Calculated properties

Crystal & System & Method & Remark & Centroid of the lowest minority-spin W d-derived conduction-band level above the VBM [eV] & Lower band edge of the lowest minority-channel W d resonance in the conduction band with respect to the VBM [eV] & Upper band edge of the lowest minority-channel W d state in the conduction band relative to the VBM [eV] & Electron filling of the lowest spin-minority W d-derived level in the conduction band [%] & Percentage of the lowest minority-spin W d level in the conduction band residing on W [%] \\
\hline
MgZnO2:W (space group Pmc2₁) with W substituting 6.25% of Zn, [W_Zn] = 1.3×10²¹ cm⁻³ & ordered alloy, periodic array of neutral dopants, at the undoped r2SCAN lattice, site symmetry 1, no spin-orbit coupling & LAK on r2SCAN geometries & not checked against measurements; another form is close in energy, and other methods may prefer it & 4.53 & 4.17 & 4.80 & 0.0 & 65 \\